compound; symmetry; case; theory; result
magnesium molybdate (MgMoO4); Cmcm; neutral Mg-site vacancy, 36-atom host supercell; DFT-r2SCAN; "total spin moment per cell 2 Bohr magnetons; largest on-site spin moment 0.496 Bohr magnetons"
Ru2CoNi; R-3m; -; DFT-PBEsol; "elastic modulus C12 193.0 GPa; elastic modulus C13 136.9 GPa; elastic modulus C33 535.9 GPa; elastic modulus C44 145.7 GPa; largest on-site spin moment 1.082 Bohr magnetons; ν_VRH 0.262"